Computed values

compound & symmetry & theory & states at the Fermi level [per eV per atom] \\
\hline
uranium chromium boride (UCrB4) & Pbam, No. 55 & r²SCAN & 0.42 \\
CaPtGe & Imm2 & r²SCAN & 0.33 \\